formula; case; method; remark; initial-state energy relative to an isolated neutral dangling bond, gas-phase H₂ and a hole at the valence-band maximum of Al₀.₂₅Ga₀.₇₅N [eV]
near-interface N dangling bond back-bonded to three Ga for Si₃N₄ on polar Al₀.₂₅Ga₀.₇₅N faces; 0.9 Å into the Al0.25Ga0.75N from interface 2, the N face, (000-1), of Al0.25Ga0.75N against Si3N4, total charge +1, reaction: N-H + H on an anion → bare N + H2; HSE06; "one path at one site in one model; not checked against measurements"; -5.59